[DFT-r2SCAN] Gd2NiGe2 (C2/m): average volume per atom = 20.2 Å^3/atom
[r2SCAN+U] Cs2AgNiF6 (I4/mmm): average volume per atom = 16.4 Å^3/atom
[r2SCANh] TaOsZnAl (F-43m): average volume per atom = 14.8 Å^3/atom
[r2SCAN+rVV10] Br1 Cl7 P2 (P2₁): average volume per atom = 27.9 Å^3/atom
[DFT-HSE06] IrCl2F4 (P-1): average volume per atom = 24.1 Å^3/atom
[DFT-r2SCAN] Rh4Si5 (P21/m): average volume per atom = 14.1 Å^3/atom
[r2SCAN+rVV10] PbCrO3 (Imma): average volume per atom = 11.3 Å^3/atom
[DFT-r2SCAN] Bi1 O6 Os1 Tc1 (P312): average volume per atom = 13.1 Å^3/atom
[r2SCAN+D4] Br5 V1 (Pmmn): average volume per atom = 33.1 Å^3/atom
[r2SCAN+U] Na2MnSiO4 (Pc): average volume per atom = 13.1 Å^3/atom
[DFT-r2SCAN] Al1 In3 N4 (I4̄2m): average volume per atom = 14.1 Å^3/atom
[DFT-r2SCAN] As1 P1 Sn1 Y1 (P4/nmm): average volume per atom = 24.1 Å^3/atom